With r2SCAN+rVV10, we obtain for a film of cubic Nb3Ge(110) on ferroelectric orthorhombic ZrO2(110), fit 2 a shortest distance across of 2.11 Å and an interface dipole of 1.03 eV. Calculations on a film of hexagonal WC(10-10) on hexagonal CaIn2P2(0001) with r2SCAN+rVV10 yield a shortest distance across of 2.25 Å and an interface dipole of 0.911 eV.